Within r2SCAN+rVV10, the band of the antisymmetric C-H stretch of CH3 bonded to N (mixed with the C-H stretch of CH3 bonded to N; the 2nd highest in wavenumber of 3 such; 7 modes per cell) at the reacting site after the step Hf(NMe2)4 → Hf(NMe2)3* + NMe2* on bare AlN(10-10) (A_cell = 0.9 nm²) (remark: the product may have lower forms) is found to have a harmonic wavenumber (intensity-weighted mean) of 2997 cm-1, an anharmonic wavenumber (Morse estimate) of 2866 cm-1 and a harmonic wavenumber with D in place of H of 2220 cm-1.

Within LDA, Ca-Hf co-doped wurtzite Al0.67Sc0.33N with 4.17% Ca and 4.17% Hf on the cation sites (fully relaxed, one Al28Sc16Hf2Ca2N48 SQS, lowest unconstrained polarization switching pathway found for 48 f.u.) (remark: not checked against measurements) is found to have a switching barrier of 16.4 meV per formula unit.

A Ga atom (bonded to 5 O at 1.85 to 2.14 Å) in amorphous indium gallium zinc oxide with an atomic ratio of In:Ga:Zn = 1:2:1 (sample 6, generated by quenching, no defect introduced) was studied in LAK on r2SCAN geometries (remark: such values missed their lab check; a learned potential made the glass), where its quadrupole coupling C_Q of ⁷¹Ga equals 17.3 MHz.

the aqueous oxidation of the Si-H bond of SiH-H on an edge of a ten-atom cage cut from silicon and capped with H, as on a (100) face (a cluster model of silicon) by ClO⁻ (3 further explicit waters, etchant at 1 mol/L, multistep oxidation) was studied in ωB97M-V/C-PCM//B3LYP-D4 (remark: this method missed its lab check; the change with temperature is unreliable; only the oxidant's O transfer was searched, and its Cl transfer may be much faster), where its log10 of the Eyring rate per bond in s⁻¹ (80 °C, 1 mol/L of etchant) equals -1.8.

Within r2SCAN+rVV10, the etch step (*N)SiF3 + CH3F(g) → *N(CH3) + SiF4(g) (CH3F breaking the last Si-N back bond; once the site has reacted with 2 HF) on F/NH-terminated β-Si3N4(0001) (6.0 F/nm², 6.0 NH/nm²) (1.50 nm² slab model) is found to have a length of the new N-C bond in the product of 1.48 Å.

Within r²SCAN, an O atom (bonded to 4 In; 3.29 Å from the defect) at interstitial H (charge +1; as a hydroxyl; nearest metals Zn at 2.5 Å, In at 2.8 Å, In at 2.9 Å, In at 2.9 Å and In at 3.0 Å) in amorphous In-Ga-Zn oxide (In:Ga:Zn = 10:1:1) (remark: such values missed their lab check; a learned potential made the glass; the sign means little, as η is near 1) is found to have a quadrupole coupling C_Q of ¹⁷O of -1.42 MHz and a field-gradient asymmetry η of 0.95.

Within HSE, a Ga atom (bonded to 3 N at 1.86 to 1.87 Å; 2.4 Å from the defect's centre; 3.4 Å into the GaN from the interface at the Ga face (0001) of GaN) at an N vacancy (charge +3; 4.2 Å into the GaN from the interface at the Ga face (0001) of GaN) in a stack of fully strained Al0.25Ga0.75N on (0001) GaN (remark: one small model of the interface; the alloy is an ordered stand-in) is found to have an intrinsic-atomic-orbital (IAO) charge of Ga (ground state) of 0.89 e.

Within HSE06-D3(BJ)//r2SCAN+rVV10, the etch step (*Ge)GeF3 + *Ge-F → *Ge + *Ge + GeF4(g) (GeF4 leaving, with a neighbour's F; once the site has reacted with 2 F2) on Ge(110) with a monolayer of F (one on each outermost Ge atom) (1.36 nm² slab model) (remark: its k-points omit Γ, so the gap may be too wide; may include the relief of strain in an etched pit; other bonds change too) is found to have a calculated gap of the thin slab with its surface states (after the step, with any gaseous product gone) of 1.79 eV, a highest occupied level of the slab (after the step, with any gaseous product gone, relative to vacuum) of -7.50 eV and a lowest unoccupied level of the slab (after the step, with any gaseous product gone, relative to vacuum) of -5.71 eV.

Within DD-r2SCAN, a H interstitial defect neighboring a vanadium substitutional on Si in 4H-SiC (k configuration on the Si sublattice, M(q = +1) = 1 μ_B, M(q = 0) = 2 μ_B) is found to have a mass-weighted displacement ΔQ between the charge states (+1/0) of 2.08 amu^½ Å and a largest displacement of an atom between the charge states (+1/0) of 0.32 Å.

Within r²SCAN, vacancy-assisted Fe migration in MoP (space group P-6m2) (Mo-site substitutional–vacancy pair, vacancy also on the Mo site) (remark: this method missed its lab check) is found to have an activation energy of diffusion at a fixed vacancy concentration of 3.75 eV.

Within LDA on r2SCAN+rVV10 geometries, (001)-oriented polar orthorhombic Hf0.5Zr0.5O2 (space group Pca2_1) between short-circuited oxygen-terminated IrO2(100) electrodes (8 cation planes thick, ordered alloy, rutile IrO2 strained to fit the film, abrupt single-domain model, polarization counted from cubic fluorite, with 1/2 O added and 1/2 H added for each outermost cation at its top interface, polarized away from the top interface) (remark: not checked against measurements; the reference film became distorted at an interface; includes any change in the interface's reconstruction) is found to have an energy change from the stoichiometric interface (relative to O2 and H2 at 0 K, uncorrected) of -1.37 eV per OH added.

Within ωB97M-V/SMD//B3LYP-D4 with no outer waters, [Zr(C6H6NO6)(OH)(H2O)3]⁰(aq) (dodecahedral, singlet, ligand bound by 1 amine N and 3 carboxyl O; ligand, in any protonation state: nitrilotriacetate) is found to have a lowest Wiberg bond order from Zr to the ligand's carboxyl O of 0.47, a highest Wiberg bond order from Zr to the ligand's carboxyl O of 0.51, a Wiberg bond order from Zr to the ligand's amine N of 0.33, a Wiberg bond order from Zr to hydroxide of 0.85, a lowest Wiberg bond order from Zr to water of 0.28 and a highest Wiberg bond order from Zr to water of 0.34.